DFT results

α-cristobalite SiO2(101) slab with single (Q3) silanols at a coverage of 4.9 nm⁻², C atom (bonded to 3 H and O; one of 4 alike) of intact adsorbed Hf(OMe)4, adsorption density 0.61 nm⁻²
functional: r2SCAN ΔSCF on r2SCAN+rVV10 geometries
remark: not checked against measurements
C 1s ΔBE vs. C bonded to 3 H and O in Hf(OMe)4 gas: -0.58 eV
initial-state part of the C 1s shift (relative to C bonded to 3 H and O in gaseous Hf(OMe)4): 0.22 eV
final-state (screening) part of the C 1s shift (relative to C bonded to 3 H and O in gaseous Hf(OMe)4): -0.80 eV